{"formula": "Ba2Pb2Hf3ZrO12", "sg": "P-4m2", "xc": "SevenNet-l3i5 (machine-learned potential)", "remark": "doubtful: the cell and its end members may not have kept one structure", "mixing energy relative to BaPbHf2O6 and BaPbZr2O6 in the Fm-3m structure [meV per atom]": -0.303}